1. O atom in an interstitial position near the boundary between monoclinic HfO2(001) and amorphous SiO2, 5.5 Å into the amorphous SiO2 from interface 1, bonded to 1 O at charge +2, bonded to 2 Si at charge -2: HISS (remark: one site in one model; shallow levels aren't counted; includes a wider rearrangement of the stack; the defect moves or rebonds away from this site; its depth differs with its charge) stable charge state (E_F at VBM of monoclinic HfO2) 2 e, lowest-energy charge state with E_F at the CBM of monoclinic HfO2 -2 e